DFT results

A neutral Li interstitial in NaTlCdTe2 (C2/m) (30-atom cell, from the pure elements) was studied in r²SCAN+SOC (remark: doubtful: it includes the strain energy of another functional's geometry), where its defect formation energy equals -0.13 eV.
Cd substituting for Ga in ScAuGa (P-6m2) (1 in 12) was studied in DFT-r2SCAN, where its lattice constant a equals 4.420 Å, its lattice constant c equals 6.554 Å, its mean distance from the doped site to its 10 nearest neighbours equals 2.938 Å and its change in volume per atom equals 1.016 %.
Cu3Al2InSe6 (C2) was studied in PET-MAD-S 1.6+D3(BJ) (machine-learned potential), where its energy of formation equals -0.56 eV/atom.
Sc2CrH6 (Fm-3m) was studied in DFT-HSE06, where its computed widest gap near the Fermi level equals 1.435 eV and its computed gap between filled and empty levels equals 1.435 eV.
A neutral Nb vacancy in Ba2FeNbO6 (Fm-3m) (40-atom cell) was studied in MVS (remark: not the ground state), where its net spin moment of the cell equals 15 μB and its largest spin moment on one atom equals 3.886 μB.
A (100)-oriented surface of SrCa4S5 (C2/m) (11.6 Å slab) was studied in PBEsol+D3(BJ), where its computed band gap equals 1.46 eV.
FeCo4Ni8 (C2/m) was studied in AM05, where its net moment equals 1.11 μB/atom.
As measured, CsBiS2 (P21/c) has a band gap of 1.43 eV (β, CsSbS2 type). beta-CsBiS2 (P2_1/c) was studied in r²SCAN+D4, where its computed widest gap near the Fermi level equals 1.954 eV and its computed gap between filled and empty levels equals 1.954 eV.
Within DFT-r2SCAN, a (0001)-oriented surface of Ta2W2Mo (R-3m) (13.7 Å slab) is found to have a density of states within about 0.2 eV of the Fermi level of 0.789 states/eV per atom.
A neutral Se self-interstitial in Sr2Cu2ZrSe5 (C2/m) (30-atom supercell) was studied in DFT-r2SCAN, where its largest shift of a host atom equals 1.240 Å.
A neutral Ca-site vacancy in Ca2Rh3As (R-3m) (24-atom supercell) was studied in rev-vdW-DF2, where its density of states within about 0.4 eV of the Fermi level equals 0.642 states/eV per atom.
A neutral Rh-on-Mg antisite defect (next to 3 Ag, 4 Au, 6 Mg and 1 Rh) in Mg4RhAu2Ag (R-3m) (32-atom supercell, referenced to the pure elements) was studied in BEEF-vdW (remark: doubtful: it includes the strain energy of another functional's geometry), where its defect formation energy equals 1.07 eV.
Within DFT-HSE06, a neutral Au-site vacancy (5-fold site) in Ca3Au4Zn7 (P-1) (28-atom supercell, referenced to the pure elements) (remark: doubtful: it includes the strain energy of another functional's geometry) is found to have a defect formation energy of 1.77 eV.
Within DFT-r2SCAN, a two-dimensional crystal of Hf3Ti2Se8Te2 (Cm) (2 layers thick) is found to have a computed band gap of 0.00 eV.
Within HSE06@PBE, a two-dimensional crystal of BiSbTe2Se is found to have an electron affinity of 4.49 eV.
Within DFT-PBEsol, Nb substituting for La in rhombohedral LaAlO3 (R-3c) (on 1 of 8 sublattice sites) (remark: doubtful: the result may have an error that comes from the set-up or the analysis) is found to have a mean distance from the doped site to its 12 nearest neighbours of 2.630 Å.
A (010)-oriented surface of LaAuZn2Si (Imm2) (12.7 Å slab) was studied in DFT-r2SCAN, where its surface energy equals 1.19 J/m2.
Co4Ag4Cu3Ru (Cm) was studied in DFT-HSE06 (remark: doubtful: it includes the strain energy of another functional's geometry), where its energy of mixing from CoAgCu and CoAgRu in the P2/m structure equals 17.33 meV/atom.
RhIn2 (I4/mcm) was studied in DFT-r2SCAN, where its computed band gap equals 0.00 eV.
Within PET-OMat-S (machine-learned potential), CaAuZn3 (I4mm) is found to have an elastic constant C44 of 18.80 GPa, a Poisson's ratio (Hill average) of 0.401, a longitudinal speed of sound in a polycrystal of 3.242 km/s, a transverse speed of sound in a polycrystal of 1.320 km/s and an elastic Debye temperature of 163.9 K.
Zr substituting for Hf in Hf2MoPt (Fm-3m) (25% Zr doping) was studied in DFT-PBEsol, where its density of states within about 0.4 eV of the Fermi level equals 0.441 states/eV per atom.
Within r²SCAN+D3(BJ), Sc substituting for Zn in wurtzite ZnSe (P63mc) (1 in 24) (remark: doubtful) is found to have a substitution energy of -0.53 eV.
Within TM, Zr3PdAl3Ge2 (P31m) is found to have a density of states within about 0.4 eV of the Fermi level of 0.641 states/eV per atom.
Within DFT-r2SCAN, Sc2RuPd (P4/mmm) is found to have a volume of 17.0 Å³/atom.
A (10-11)-oriented surface of IrCo (P-3m1) (4.4 Å slab) was studied in DFT-PBEsol, where its mean distance to the nearest neighbour equals 2.366 Å, its distance between the film's outermost nuclei equals 3.575 Å and its shortest distance between two atoms equals 2.259 Å.
Ga2BP3 (P3m1) was studied in DFT-r2SCAN, where its computed widest gap near the Fermi level equals 1.088 eV and its computed gap between filled and empty levels equals 1.088 eV.
A (110)-oriented surface of half-Heusler ScNiSb (12.8 Å slab) was studied in DFT-r2SCAN, where its mean distance to the nearest neighbour equals 2.565 Å, its distance between the film's outermost nuclei equals 11.02 Å and its shortest distance between two atoms equals 2.423 Å.
Within r²SCAN0, Ca6HfSe8 (Fm-3m) is found to have a computed band gap of 3.76 eV.
A neutral Zn-site vacancy (next to 1 Se and 3 Te) in Cd5Zn2Se3Te4 (R3m) (42-atom supercell) was studied in DFT-r2SCAN, where its mean outward shift of the defect site's first shell of neighbours equals -0.085 Å and its largest shift of a host atom equals 0.178 Å.
Within DFT-HSE06, a (100)-oriented surface of Cd2Hg3Te5 (Imm2) (6.9 Å slab) is found to have a surface energy of 0.19 J/m2.
Sb substituting for Nb in NbMo2CrN4 (P3m1) (on 1 of 4 sublattice sites) was studied in HSE12s (remark: doubtful: the cells may differ in a second way, such as a distortion that only some of them made, so their differences needn't come from the stated change), where its density of states within about 0.4 eV of the Fermi level equals 0.321 states/eV per atom.
Co2Ag2Cu (R3m) was studied in DFT-PBEsol, where its transverse speed of sound in a polycrystal equals 2.428 km/s and its elastic Debye temperature equals 342.5 K.